PET-OMat-S (machine-learned potential) gives a neutral Pd interstitial in MnP-type PdSi (Pnma) (32-atom cell, Si-rich) a defect formation energy of 2.02 eV. LDA predicts that the (11-20) surface plane of layered LiMoO2 (R-3m) (4.1 Å slab) has a computed bandgap of 0.00 eV. LDA gives the (110) surface of VFeCoAl (F-43m) (7.9 Å film) an electron work function of 4.94 eV. PET-OMat-S (machine-learned potential) predicts that the neutral N vacancy (site 2 of 3) in Hf5ZrN6 (P-6m2) (48-atom simulation cell, with respect to the elemental phases) has a defect formation energy of 3.48 eV. PBE gives the (100) surface of GaAl2 (C2/m) (21.0 Å film) (remark: doubtful) a DOS within ~0.2 eV of E_F of 0.386 states/eV per atom. SevenNet-0 (machine-learned potential) gives neutral Si on the Ge site in Ge3Si3N8 (R-3m) (28-atom simulation cell, with respect to the elemental phases) a defect formation energy of -2.37 eV. PBEsol predicts that Ga substituting for Si in ZrSiO4 (C2) (dopant: Ga, 25%) has a M_tot per cell of 1 Bohr magnetons and a largest atomic spin magnetic moment of 0.372 Bohr magnetons. PBE predicts that Ni2AlSb (Pmm2) (remark: without LO-TO splitting) has an ω_max(Γ) of 312 cm⁻¹.